crystal; space group; method; colour CIELAB (L*); colour CIELAB (a*); colour CIELAB (b*); colour CIELAB (C*)
Fe4CuZn4; I4/mmm, tetragonal; r2SCAN; 79; 0.00; 8; 8
LaMg2Sn2; I4/mmm, tetragonal; r2SCAN; 76; 2; -1; 2
La2ScIr4Si3; P-4m2, tetragonal; r2SCAN; 71; -1; -4; 4
SrTi2Nb2O6; P4/mmm, tetragonal; r2SCAN+U; 69; -2; 3; 4
MgInBi; Pnma, orthorhombic; r2SCAN+rVV10; 82; 2; 2; 2
Ca5Rh2Au; I4/mcm, tetragonal; r2SCAN; 77; 2; 1; 2
SrZn2Ga; Amm2, orthorhombic; r2SCAN; 79; 1; -4; 4
PdAgZn14; P4/mmm, tetragonal; r2SCAN; 92; -1; 6; 6
Ca2Au5Ga4; Fmmm, orthorhombic; r2SCAN; 83; 0.00; 10; 10
Sr2Ir5Ge4; Fmmm, orthorhombic; r2SCAN; 77; 0.00; 8; 8
ScMgHfAg; P4mm, tetragonal; r2SCAN; 81; 7; -2; 7
Ba2TiNbO6; Fm-3m; r2SCAN+U; 33; -4; -14; 14